First-principles data

At the SevenNet-l3i5 (machine-learned potential) level, BaSrRu2O6 (Imm2) shows an E_f of -1.72 eV/atom.